Q: What does BEEF-vdW give for Te(P) (site 1 of 3) in Zr2Co12P7 in No. 174 (1 in every 14 substituted)?
A: The near-Fermi-level density of states (DOS, window half-width ≈ 0.4 eV) is 0.722 states/eV per atom, the cell spin magnetic moment is 6.594 μ_B and the maximum atom-resolved spin moment is 0.465 μ_B.